Simulation summary

## monoclinic PbSn$_{5}$Te$_{6}$ (C2/m)
SG4 results
energy of formation: -0.31 eV per atom

## triclinic ordered AuSI$_{0.75}$Br$_{0.25}$ (P1)
PET-MAD-S 1.6+D3(BJ) (machine-learned potential) results
energy of formation: -0.20 eV per atom

## GaAlAs2 (P21/m)
MS2 results
remark: doubtful: it includes the strain energy of another functional's geometry
energy of formation: -0.28 eV per atom

## HfSi2GeO8 (Cmm2)
HSE06 results
remark: doubtful: it includes the strain energy of another functional's geometry
energy of formation: -2.64 eV per atom

## Sn₄AsBr₅ (C2/m)
HSE06 results
energy of formation: -0.60 eV per atom

## tetragonal Al$_{3}$P$_{2}$N (I$\bar{4}$m2)
PET-OMat-S (machine-learned potential) results
energy of formation: -0.68 eV per atom

## tetragonal BiSeO (I4/mmm)
r²SCAN results
energy of formation: -0.85 eV per atom

## tetragonal TiV$_{2}$Si$_{2}$ (P4/mbm)
PET-MAD-S 1.6 (machine-learned potential) results
energy of formation: -0.63 eV per atom

## monoclinic SnPtS$_{3}$Se (Cm)
rVV10 results
energy of formation: -0.44 eV per atom

## monoclinic ordered SrCaMgAs$_{0.5}$P$_{1.5}$ (Cm)
HSE06 results
energy of formation: -1.20 eV per atom

## tetragonal TiAg$_{2}$Sb (P4/mmm)
HSE06 results
energy of formation: -0.10 eV per atom

## monoclinic InBiO$_{4}$ (C2/c)
PBEsol results
energy of formation: -1.15 eV per atom

## orthorhombic ordered Ga$_{0.2}$Al$_{0.8}$Sb (Imm2)
N12 results
energy of formation: -0.04 eV per atom

## tetragonal ordered MgS$_{0.2}$Te$_{0.8}$ (I$\bar{4}$m2)
PBEsol+D3(BJ) results
energy of formation: -0.88 eV per atom

## orthorhombic Ba$_{2}$TiPbO$_{6}$ (Amm2)
PBEsol results
energy of formation: -2.51 eV per atom

## monoclinic AlInGaBAs$_{4}$ (Pm)
PET-OMAD-S (machine-learned potential) results
energy of formation: -0.10 eV per atom

## hexagonal SrSn$_{3}$O$_{4}$ (P$\bar{6}$2c)
PBEsol results
energy of formation: -1.74 eV per atom

## monoclinic Ba$_{4}$Hg$_{2}$BiAsSb$_{2}$ (Pm)
AM05 results
remark: doubtful: it includes the strain energy of another functional's geometry
energy of formation: -0.79 eV per atom

## cubic Pd$_{3}$PtSi$_{8}$ (Pm$\bar{3}$m)
PBEsol results
energy of formation: -0.34 eV per atom

## rhombohedral KZnSH (R$\bar{3}$m)
PBEsol results
energy of formation: -0.68 eV per atom

## ScZr4Al (Cmmm)
PET-MAD-S 1.6 (machine-learned potential) results
energy of formation: -0.15 eV per atom

## SrCaO2 (R-3m)
AM05 results
energy of formation: -2.94 eV per atom

## monoclinic InB$_{3}$P$_{4}$ (Cm)
MACE-MPA-0 (machine-learned potential) results
energy of formation: -0.04 eV per atom

## monoclinic VSi$_{2}$I$_{6}$ (C2/m)
LDA results
energy of formation: -0.56 eV per atom